First-principles data

trigonal HfTi2C3 in P-3m1, trigonal (at 15 gigapascals) was studied in optB88-vdW, where its electronic density of states near the Fermi level (within about 0.4 eV) equals 0.132 states/eV per atom.

cubic Y3SnAs4 in Pm-3m, cubic was studied in HSE, where its electronic density of states near the Fermi level (within about 0.4 eV) equals 0.127 states/eV per atom.

monoclinic Pb3Si2Ge in Cm, monoclinic was studied in r²SCAN, where its electronic density of states near the Fermi level (within about 0.4 eV) equals 0.105 states/eV per atom and its highest Γ-point phonon frequency of the simulation cell equals 359.1 cm-1.

Within GGA-PBEsol, monoclinic Ti2Pt in C2/m, monoclinic is found to have an electronic density of states near the Fermi level (within about 0.4 eV) of 0.730 states/eV per atom.

Within r²SCAN, orthorhombic Nb2PdPt5 in C222, orthorhombic is found to have an electronic density of states near the Fermi level (within about 0.4 eV) of 0.504 states/eV per atom, a highest Γ-point phonon frequency of the simulation cell of 195.4 cm-1 and a ΔE_mix vs. I4/mmm NbPd3 and I4/mmm NbPt3 of -10.23 meV per atom.

Within AM05, tetragonal Zr2MnRh in P4/mmm, tetragonal is found to have an electronic density of states near the Fermi level (within about 0.4 eV) of 0.519 states/eV per atom.

Within revTPSS, orthorhombic FeB4 is found to have an electronic density of states near the Fermi level (within about 0.4 eV) of 0.350 states/eV per atom.

Within r²SCAN, Ti3Zn2CuGa6 in C2/m is found to have an electronic density of states near the Fermi level (within about 0.4 eV) of 0.305 states/eV per atom, a highest Γ-point phonon frequency of the simulation cell of 295.6 cm-1 and a ΔE_mix vs. P4/mmm TiZnGa2 and P4/mmm TiCuGa2 of -10.01 meV per atom.

Within WC, hexagonal TaZrN2 in P-62m, hexagonal is found to have an electronic density of states near the Fermi level (within about 0.4 eV) of 0.514 states/eV per atom.

orthorhombic ZrSe in Pnma, orthorhombic (cell parameters taken from TiSe) was studied in GGA-PBEsol, where its electronic density of states near the Fermi level (within about 0.4 eV) equals 0.365 states/eV per atom.

Within GGA-PBEsol, cubic ZrFe5 in F-43m, cubic is found to have an electronic density of states near the Fermi level (within about 0.4 eV) of 0.931 states/eV per atom, a spin polarisation of the electronic states near the Fermi level of -26.54 %, a modulus of rigidity (Hill average) of 87.60 GPa, a Young's modulus (Voigt–Reuss–Hill average) of 226.6 GPa, an elastic stiffness c11 of 281.4 GPa and an elastic stiffness c12 of 133.4 GPa.

Within BEEF-vdW, Sr2MgCdAl8 in Immm is found to have an electronic density of states near the Fermi level (within about 0.4 eV) of 0.476 states/eV per atom and a ΔE_mix vs. P6/mmm SrMgAl4 and P6/mmm SrCdAl4 of 0.203 meV per atom.

orthorhombic Ti6Cd2Cu in Fmmm, orthorhombic was studied in r²SCAN, where its electronic density of states near the Fermi level (within about 0.4 eV) equals 0.784 states/eV per atom and its highest Γ-point phonon frequency of the simulation cell equals 283.5 cm-1.

Within GAM, monoclinic MoTiSiGe3 in C2, monoclinic is found to have an electronic density of states near the Fermi level (within about 0.4 eV) of 0.479 states/eV per atom.

Within optB88-vdW, tetragonal ordered Ta1.25Nb0.75Se in I4mm, tetragonal is found to have an electronic density of states near the Fermi level (within about 0.4 eV) of 0.566 states/eV per atom.

Within GGA-PBEsol, tetragonal CuO in P4_2/mmc, tetragonal is found to have an electronic density of states near the Fermi level (within about 0.4 eV) of 0.569 states/eV per atom.

Within r²SCAN, monoclinic Cd3Zn3O2Te4 in Cm, monoclinic is found to have an electronic density of states near the Fermi level (within about 0.4 eV) of 0.154 states/eV per atom.

Within HSE, rhombohedral Mo2WB6 in R-3m, rhombohedral is found to have an electronic density of states near the Fermi level (within about 0.4 eV) of 0.295 states/eV per atom, a modulus of rigidity (Hill average) of 158.2 GPa, a Young's modulus (Voigt–Reuss–Hill average) of 407.9 GPa, a Poisson's ratio (Hill) of 0.289, a longitudinal sound speed in the polycrystalline material of 7.542 km/s and a v_t (polycrystal) of 4.108 km/s.

tetragonal LaTi2AlC in P4/mmm, tetragonal was studied in HSE, where its electronic density of states near the Fermi level (within about 0.4 eV) equals 0.687 states/eV per atom and its highest Γ-point phonon frequency of the simulation cell equals 578.9 cm-1.

Within r²SCAN, rhombohedral Sr3CaMg6Ga2 in R3m, rhombohedral is found to have an electronic density of states near the Fermi level (within about 0.4 eV) of 0.617 states/eV per atom, a highest Γ-point phonon frequency of the simulation cell of 280.1 cm-1 and a ΔE_mix vs. R-3m Ca2Mg3Ga and R-3m Sr2Mg3Ga of 3.150 meV per atom.

tetragonal VMo3Cu4Al4 in I4mm, tetragonal was studied in HSE, where its electronic density of states near the Fermi level (within about 0.4 eV) equals 0.319 states/eV per atom.

monoclinic HfTaPt10 in C2/m, monoclinic (under biaxial strain of -3% in the (001) plane, other dimensions fixed) was studied in HSE, where its electronic density of states near the Fermi level (within about 0.4 eV) equals 0.528 states/eV per atom, its ΔE vs. the undeformed cell equals 53.23 meV per atom and its mean biaxial stress (tension positive) equals -19.88 GPa.

monoclinic Cu4SnPbS6 in Cm, monoclinic was studied in GGA-PBEsol, where its electronic density of states near the Fermi level (within about 0.4 eV) equals 0.395 states/eV per atom, its modulus of rigidity (Hill average) equals 22.63 GPa, its Young's modulus (Voigt–Reuss–Hill average) equals 61.60 GPa, its Poisson's ratio (Hill) equals 0.361, its longitudinal sound speed in the polycrystalline material equals 4.416 km/s and its v_t (polycrystal) equals 2.061 km/s.

orthorhombic BaCu2 in Cmmm, orthorhombic was studied in rVV10, where its electronic density of states near the Fermi level (within about 0.4 eV) equals 0.443 states/eV per atom.

tetragonal NiPdSi4 in P4/mmm, tetragonal was studied in WC (remark: doubtful), where its electronic density of states near the Fermi level (within about 0.4 eV) equals 0.310 states/eV per atom.

Within HSE, BaAuGe3 in I4mm is found to have an electronic density of states near the Fermi level (within about 0.4 eV) of 0.206 states/eV per atom.

Within vdW-DF-cx, tetragonal ordered ScIn0.5Al0.5 in P4/mmm, tetragonal is found to have an electronic density of states near the Fermi level (within about 0.4 eV) of 0.836 states/eV per atom.

PdSn2 in Fm-3m was studied in DFT-LDA (remark: doubtful), where its electronic density of states near the Fermi level (within about 0.4 eV) equals 0.363 states/eV per atom.

AgMg4Zn in Cmmm was studied in DFT-LDA, where its electronic density of states near the Fermi level (within about 0.4 eV) equals 0.310 states/eV per atom.

CdSnBiSb in Cm was studied in HSE, where its electronic density of states near the Fermi level (within about 0.4 eV) equals 0.214 states/eV per atom.

Within WC, cubic LuZrRu2 in Fm-3m, cubic is found to have an electronic density of states near the Fermi level (within about 0.4 eV) of 0.507 states/eV per atom.

Within optB88-vdW, orthorhombic PtSn4 in Ccce, orthorhombic is found to have an electronic density of states near the Fermi level (within about 0.4 eV) of 0.369 states/eV per atom.